Computed values

[r2SCAN+U] NiSnF4 [P-1]: electron DOS effective mass = 4.3 mₑ, Nc at 300 K = 2.3e+20 cm^-3, energy difference from the first conduction band to the next with the same spin = 0.07 eV, mh* = 1.7 mₑ, mh* (DOS) = 2.1 mₑ, effective valence band density of states (300 K) = 7.6e+19 cm^-3
[DFT-r2SCAN] SrPt2Si2 [P4/nmm, #129]: strontium 4d density of states at the Fermi energy per eV per strontium atom = 0.40, platinum 5d density of states at the Fermi energy per eV per platinum atom = 0.29, silicon 3p density of states at the Fermi energy per eV per silicon atom = 0.39
[DFT-HSE06] ReOF2 [C2/m, #12]: theoretical energy band gap = 0.00 eV
[r2SCAN+U+rVV10] RbTlNiCl6 [P312]: heat of formation = -1.23 eV atom⁻¹
[DFT-HSE06] NaRuCl6 [R-3m, #166]: theoretical energy band gap = 1.69 eV
[r2SCAN + spin-orbit coupling] Mg4Sb2O9 [P-3c1, #165]: valence-band spin-splitting energy = 0.00 meV, spin-splitting parameter α of the valence band = 0.00 eV Å, spin splitting of the conduction band = 0.00 meV, spin-splitting coefficient αCB = 0.00 eV Å
[DFT-r2SCAN] EuGdAl3O7 [P21, #4]: magnitude of e²qQ/h at the Gd site = 627 MHz, highest zero-field quadrupole resonance frequency of the Gd nuclei = 316 MHz
[DFT-HSE06] Ba5Ir2O10 [C2221, #20]: largest absolute integrated magnetization in any Ir atomic sphere = 0.70 μ_B, largest absolute integrated magnetization in any O atomic sphere = 0.21 μ_B
[DFT-r2SCAN] Rh2Pt [P-3m1, #164]: Rh 4d electron count per atom (filled states) = 8.1, centre of gravity of the occupied Rh 4d states with respect to the Fermi energy = -3.04 eV, Pt 5d electron count per atom (filled states) = 8.9, centre of gravity of the occupied Pt 5d states with respect to the Fermi energy = -3.87 eV
[r2SCAN+U] Pb2VOF6 [C2/c]: stiffness coefficient c44 = 20.9 GPa, stiffness coefficient c55 = 21.1 GPa, stiffness coefficient c66 = 23.3 GPa, stiffness coefficient c15 = 8.1 GPa, stiffness coefficient c25 = 1.4 GPa, stiffness coefficient c35 = 6.6 GPa
[r2SCAN+rVV10] Ca4PI5 [C2/m]: stiffness coefficient c44 = 15.5 GPa, stiffness coefficient c55 = 11.6 GPa, stiffness coefficient c66 = 14.7 GPa, stiffness coefficient c15 = 1.9 GPa, stiffness coefficient c25 = -1.8 GPa, stiffness coefficient c35 = -3.0 GPa
[DFT-r2SCAN] K3RhF6 [C2/m]: CBM effective mass = 7.20 mₑ
[DFT-r2SCAN] InTiS2 [R-3m, #166]: stiffness coefficient c11 = 111 GPa, stiffness coefficient c12 = 33.4 GPa, stiffness coefficient c13 = 9.2 GPa, stiffness coefficient c33 = 101 GPa, stiffness coefficient c44 = 7.9 GPa, stiffness coefficient c14 = -0.6 GPa
[DFT-r2SCAN] EuCu4As2 [R-3m, #166]: europium 5d density of states at the Fermi energy per eV per europium atom = 0.37, europium 4f density of states at the Fermi energy per eV per europium atom = 0.90, copper 3d density of states at the Fermi energy per eV per copper atom = 0.066, arsenic 4s density of states at the Fermi energy per eV per arsenic atom = 0.014, arsenic 4p density of states at the Fermi energy per eV per arsenic atom = 0.21
[DFT-r2SCAN] Ta2MnRu3 [P4/mmm, #123]: net magnetic moment μ = 0.00 μB per atom
[DFT-r2SCAN] BaAu6Ga [R-3m, #166]: ρλ along the worst axis = 82.4 ×10⁻¹⁶ Ω m²
[DFT-r2SCAN] Ca2AgAu3Al4 [P-4m2]: calcium 3d density of states at the Fermi energy per eV per calcium atom = 0.47, silver 4d density of states at the Fermi energy per eV per silver atom = 0.066, gold 5d density of states at the Fermi energy per eV per gold atom = 0.093, aluminum 3p density of states at the Fermi energy per eV per aluminum atom = 0.55
[DFT-r2SCAN] NbNiAs [Pnma, #62]: average QTAIM atomic volume of Nb = 14.2 Å³, average QTAIM atomic volume of Ni = 11.6 Å³, average QTAIM atomic volume of As = 16.6 Å³
[DFT-r2SCAN] Ba2MgRe2N6 [R-3m, #166]: heat of formation = -0.74 eV atom⁻¹
[DFT-r2SCAN] SrSnO3 [R-3c, #167]: Sn 5s electron count per atom (filled states) = 0.6, Sn 5s-band center vs. VBM (occupied states) = -6.56 eV, Sn 5p electron count per atom (filled states) = 0.9, Sn 5p-band center vs. VBM (occupied states) = -3.68 eV, O 2p electron count per atom (filled states) = 5.2, O 2p-band center vs. VBM (occupied states) = -1.71 eV
[DFT-r2SCAN] In15Sn4Bi [P4/mmm, #123]: plasma frequency = 7.83 eV, RMS Fermi velocity = 11.8 ×10⁵ m/s, ρ0 × λ = 10.1 ×10⁻¹⁶ Ω m², lowest plasma frequency ωp = 7.80 eV, largest principal value of ωp = 7.88 eV, ρ0λ along the best axis = 9.85 ×10⁻¹⁶ Ω m²
[DFT-r2SCAN] RaPdTeO6 [P312]: average QTAIM atomic volume of Ra = 30.3 Å³, average QTAIM atomic volume of Pd = 11.2 Å³, average QTAIM atomic volume of Te = 8.8 Å³, average QTAIM atomic volume of O = 15.2 Å³
[DFT-r2SCAN] Y4RhSe2S [P2/m, #10]: average net Bader charge per Y atom = 1.74 e, average net Bader charge per Rh atom = -2.30 e, average net Bader charge per Se atom = -1.51 e, average net Bader charge per S atom = -1.64 e
[DFT-r2SCAN] LiNpTiS4 [Imma, #74]: average net Bader charge per Li atom = 0.90 e, average net Bader charge per Np atom = 1.95 e, average net Bader charge per Ti atom = 1.84 e, average net Bader charge per S atom = -1.17 e
[DFT-r2SCAN] HfAuZn3 [Pnma]: ε2^inter(0.5 eV) = 85, ε2^inter(0.75 eV) = 47, ε2^inter(1 eV) = 42, ε2^inter(1.25 eV) = 36, ε2^inter(1.5 eV) = 31, ε2^inter(2 eV) = 25
[DFT-r2SCAN] LaPdPtIn [P-3m1] (remark: metallic, and in good metals electrons carry most of the heat): ratio of bulk modulus to shear modulus = 2.86, speed of sound (longitudinal) = 3.66 km/s, transverse speed of sound = 1.78 km/s, average elastic wave velocity vm = 2.01 km/s, θD = 213 K, glass limit of κ_lat = 0.51 W m-1 K-1
[DFT-r2SCAN] SrPd4Au2 [I4/mmm, #139]: position of the reflectivity dip = 420 nm, R_min at the reflectivity dip = 43 %
[r2SCAN+U+rVV10] MnAlCl6 [C2, #5]: cell volume per atom = 22.7 Å^3/atom
[DFT-r2SCAN] HfZn4 [Imma, #74]: hyperbolic window width = 0.00 eV, mean imaginary part of the interband dielectric function from 800 to 2500 nm = 34
[DFT-r2SCAN] WFeCo [Imma, #74]: net magnetic moment μ = 1.34 μB per atom
[DFT-r2SCAN] Ta6O [C2/m]: bulk modulus K = 231 GPa
[r2SCAN+rVV10 shifted to the HSE06 gap] Na3Y2PuSe6 [C2/m, #12]: static index of refraction (electronic only) = 2.25, optical permittivity ε_opt = 5.08, optical constant n at 589 nm = 2.36, long-wavelength birefringence = 0.143, birefringence value (Δn) at λ = 589 nm = 0.182, direct optical absorption onset E_onset at 1 μm⁻¹ = 2.82 eV